Computed values

[HSE06+D3(BJ)] MgSn3Zn2O6 in Cm, monoclinic, neutral zinc-site vacancy (site 2 of 2), cell size N_atoms = 24 (remark: doubtful: the run may have ended in a false, metastable or unconverged electronic or spin state): calculated maximum gap around the Fermi energy = 2.857 eV, calculated gap between the highest occupied and lowest unoccupied levels = 0.000 eV
[r2SCAN+rVV10] CsMnCl3 in Pm-3m, Sr substituting for Mn, 1 in 8: calculated maximum gap around the Fermi energy = 3.468 eV, calculated gap between the highest occupied and lowest unoccupied levels = 3.468 eV
[DFT-PBEsol] Rb2Te5 in C2/m, neutral Te vacancy (3-fold site), 28-atom cell: calculated maximum gap around the Fermi energy = 0.364 eV, calculated gap between the highest occupied and lowest unoccupied levels = 0.364 eV
[DFT-PBEsol] Ga3Al3As5Sb in Pm, monoclinic: calculated maximum gap around the Fermi energy = 0.288 eV, calculated gap between the highest occupied and lowest unoccupied levels = 0.288 eV
[BEEF-vdW] MgZnSi2P4 in I-4, As substituting for P, 1 in 16: calculated maximum gap around the Fermi energy = 1.511 eV, calculated gap between the highest occupied and lowest unoccupied levels = 1.511 eV
[DFT-HSE06] CaVF5 in C2/c, monoclinic: calculated maximum gap around the Fermi energy = 3.429 eV, calculated gap between the highest occupied and lowest unoccupied levels = 3.429 eV, largest single-site spin moment (m_max) = 1.631 Bohr magnetons
[DFT-HSE06] HgZn5S3Se3 in Pm, monoclinic: calculated maximum gap around the Fermi energy = 2.041 eV, calculated gap between the highest occupied and lowest unoccupied levels = 2.041 eV
[SCAN0] SrTa4O11 in P6_322, hexagonal, selenium substituting for oxygen (site 2 of 3), substitution level 1/22: calculated maximum gap around the Fermi energy = 4.278 eV, calculated gap between the highest occupied and lowest unoccupied levels = 4.278 eV
[DFT-PBEsol] Bi2Ge3O9 in P6_3/m, hexagonal, zinc substituting for bismuth, substitution level 1/4 (remark: doubtful: the moment doesn't fit the electron count, so bands are partly filled on this k-mesh): calculated maximum gap around the Fermi energy = 3.239 eV, calculated gap between the highest occupied and lowest unoccupied levels = 0.000 eV
[DFT-HSE06] GaAl2PAs2 in P3m1, trigonal: calculated maximum gap around the Fermi energy = 1.925 eV, calculated gap between the highest occupied and lowest unoccupied levels = 1.925 eV
[DFT-HSE06] La2NbO5 in I4/m, tetragonal: calculated maximum gap around the Fermi energy = 2.546 eV, calculated gap between the highest occupied and lowest unoccupied levels = 2.546 eV
[DFT-PBEsol] Sc2S3 (scandium(III) sulfide) in C2/c, monoclinic, neutral interstitial oxygen, cell size N_atoms = 30: calculated maximum gap around the Fermi energy = 1.049 eV, calculated gap between the highest occupied and lowest unoccupied levels = 1.049 eV [experimental value: undoped Sc2S3 (Fddd): band gap 2.8 eV]
[PBEsol+D3(BJ)] SnGe3O8 in C2, monoclinic, gallium substituting for germanium (site 2 of 2), substitution level 1/6: calculated maximum gap around the Fermi energy = 2.612 eV, calculated gap between the highest occupied and lowest unoccupied levels = 0.000 eV
[DFT-HSE06] Cs2LiMnH6 in P-3, trigonal, neutral interstitial manganese, cell size N_atoms = 30: calculated maximum gap around the Fermi energy = 2.106 eV, calculated gap between the highest occupied and lowest unoccupied levels = 2.106 eV, total spin magnetic moment of the cell = 9 Bohr magnetons, largest single-site spin moment (m_max) = 4.173 Bohr magnetons
[CAM-B3LYP] WCl3Br in C2/m, monoclinic, iodine substituting for chlorine (2-fold site), 2.78% I doping: calculated maximum gap around the Fermi energy = 3.890 eV, calculated gap between the highest occupied and lowest unoccupied levels = 3.890 eV
[HISS] CsCuCdSe2 in Cmme: calculated maximum gap around the Fermi energy = 3.146 eV, calculated gap between the highest occupied and lowest unoccupied levels = 3.146 eV